Computed values

| formula | case | theory | remark | result |
|---|---|---|---|---|
| adsorbate-free W (110) facet | N atom (in C8H21N2Si; bonded to 2 C and Si, and to W of the surface) of reacted SiH2(NEt2)2 (split into C8H21N2Si (on W) and H (on W)), coverage 0.67 per nm² | r2SCAN+rVV10 | other products may be lower | minimum N–C bond length 1.45 Å; N-C bond length (max) 1.49 Å; N-Si bond distance 1.85 Å; N–W bond length to the surface 2.21 Å; vertical offset Δz from the highest non-H atom of the pre-adsorption surface 2.3 Å |
| adsorbate-free Ta (110) facet | N atom (bonded to 2 C, and to 2 Ta of the surface) of intact adsorbed pyridine, coverage 0.81 per nm² | r2SCAN+rVV10 | - | minimum N–C bond length 1.40 Å; N-C bond length (max) 1.45 Å; length of the shortest bond from nitrogen to surface tantalum 2.03 Å; d_max(N–Ta) to the surface 2.29 Å; vertical offset Δz from the highest non-H atom of the pre-adsorption surface 1.6 Å |
| chlorinated α-Al2O3(0001) slab with a terminal Cl density of 5.1 nm⁻² and a bridging OH density of 5.1 nm⁻² | N atom (in C9H24HfN3; bonded to 2 C and Hf, and to Al of the surface; one of 2 alike) of the adsorbed product of the step O-H* + Hf(NEtMe)4 → O-Hf(NEtMe)3* + HNEtMe, coverage 0.73 per nm² | r2SCAN+rVV10 | the product may have lower forms | minimum N–C bond length 1.48 Å; N-C bond length (max) 1.51 Å; N-Hf bond distance 2.30 Å; N–Al bond length to the surface 1.91 Å; vertical offset Δz from the highest non-H atom of the pre-adsorption surface -0.2 Å |
| bare AlN(10-10) | N atom (bonded to 2 C and Hf, and to Al of the surface; one of 2 alike) of adsorbed HfCp(NMe2)3 (with a ligand detached from its metal), coverage 0.59 per nm² | r2SCAN+rVV10 | partly dissociated, with a bond stretched by over 18%; at best metastable, as a reacted form is lower | minimum N–C bond length 1.47 Å; N-C bond length (max) 1.48 Å; N-Hf bond distance 2.26 Å; N–Al bond length to the surface 1.91 Å; vertical offset Δz from the highest non-H atom of the pre-adsorption surface 1.9 Å |